Simulation summary

Formula & Symmetry & Case & Method & Remark & Result \\
\hline
a-InGaZnO₄ obtained at a quenching rate of 3 K ps⁻¹ & - & O atom (bonded to 2 In and 1 Zn; 2.50 Å from the defect) at an O vacancy (charge 0; the missing O was bonded to 2 In, 1 Ga and 1 Zn; nearest metals Ga at 1.5 Å, Zn at 1.8 Å, In at 2.0 Å, In at 2.5 Å and Zn at 3.3 Å) & DFT (r2SCAN) & such values missed their lab check; a learned potential made the glass & ¹⁷O QCC (C_Q) 5.85 MHz; electric-field-gradient (EFG) asymmetry η 0.35 \\
magnesia & Fm-3m, No. 225 & under (111)[-1-12] shear, all other stress components relaxed & DFT (r2SCAN) & past the first instability in r2SCAN & minimum acoustic wave modulus ρv_min² (17.5% shear strain) 39.8 GPa; minimum acoustic wave modulus ρv_min² (21% shear strain) 21.9 GPa \\
gas-phase dissociative ionization e⁻ + CoCl2(NCMe) → CoCl(NCMe)⁺ + Cl + 2 e⁻ & - & NCMe: acetonitrile & r²SCAN-D4//ωB97X-D3(BJ) & not checked against measurements & thermochemical threshold at 0 K 10.70 eV \\
one Au atom on free-standing monolayer 1H-MoS₂ with one S vacancy in the top face, under 4% biaxial tensile strain & - & - & rev-vdW-DF2 on r²SCAN+rVV10 geometries & the same calculation in r2SCAN+rVV10 missed its lab check & −ΔE_ads at the most stable site, relative to the free atom 3.42 eV; ETS − E_free atom for penetration through the sheet 0.93 eV; energy of the most strongly bound site measured from the adatom state on the pristine sheet -2.48 eV; transition-state energy for passing through the sheet, relative to an adatom on the pristine sheet 1.86 eV \\
amorphous In-Ga-Zn oxide (In:Ga:Zn = 2:2:1) & - & Ga atom (bonded to 5 O; 2.52 Å from the defect) at interstitial H (charge -1; as a hydroxyl; nearest metals Ga at 2.3 Å, In at 2.4 Å, In at 2.4 Å, Zn at 2.5 Å and Ga at 2.5 Å) & HSE06 on r²SCAN geometries & such values missed their lab check; a learned potential made the glass; it may ionize in a larger cell; metals trap two of the electrons, and in HSE06 such forms are almost never as stable as charge +1 & C_Q (e²qQ/h) of ⁷¹Ga 7.8 MHz \\
clean Cu(111) surface & - & reaction MoO2Cl2 → MoO2Cl* + Cl* at a full inhibitor layer of pyridine (bound by pyridine → C5H4N* + ½ H2; 4.7 per nm²), less one molecule per cell,, 1.48 nm² surface unit cell, gas-phase pressure of 10 Pa & transition-state theory on optB88-vdW//r²SCAN+rVV10 & not checked against measurements; the inhibitors move aside, over an unknown barrier; with estimated vibrations & activation energy for reaction out of the adsorbed state from the Arrhenius equation at 400 °C 0.46 eV; log10 of the surface reaction rate constant relative to the adsorbed state, k in s⁻¹, T = 400 °C 9.7; log10 kr (reverse reaction, kr in s⁻¹) at 400 °C 7.3; log₁₀ of the forward reaction rate per surface site (s⁻¹) at 400 °C, back reaction ignored 4.1 \\
cobalt disilicide & Fm-3m, No. 225 & magnesium impurity atoms dissolved, chemical potentials bounded by the elemental phases or spontaneous vacancy formation, competing compounds not considered & RPBE on r²SCAN geometries & not checked against measurements & equilibrium Ea for interstitial diffusion from the ground-state site, Co-rich 3.03 eV; equilibrium Ea for interstitial diffusion from the ground-state site, Si-rich 2.41 eV \\
hafnium monosilicide & Pnma, No. 62 & 0.2 at.% Si-rich & r²SCAN + transition-state theory with r²SCAN vibrations & this method missed its lab check on diffusion in compounds; a lower path may exist & diffusion activation energy Q of Si along [100] for net transport, not tracer diffusion, at 300 °C 4.25 eV; log₁₀ of the a-axis Si diffusivity for net mass transport (not the tracer diffusivity) in cm²/s at 100 °C -58.8; log₁₀ of the a-axis Si diffusivity for net mass transport (not the tracer diffusivity) in cm²/s at 300 °C -38.8; log₁₀ of the a-axis Si diffusivity for net mass transport (not the tracer diffusivity) in cm²/s at 400 °C -33.3; D0 of Si along the a axis for net transport (not tracer diffusion) 0.03 cm²/s; activation volume for net-transport (non-tracer) diffusion of Si along the a axis 0.34 atomic volumes \\